Computed values

Formula, Theory, Remark, Thermochemical reaction threshold ΔE(0 K) [eV]
the gas-phase ion-pair formation e⁻ + InH(NMe2) → InH⁺ + NMe2⁻ + e⁻, CCSD(T)//ωB97X-D3(BJ), not checked against measurements, 8.63
gas-phase dissociative electron attachment e⁻ + ZnEt2(AsH3) → ZnEt(AsH3) + C2H5⁻, B2GP-PLYP-D3(BJ)//ωB97X-D3(BJ), not checked against measurements, 3.13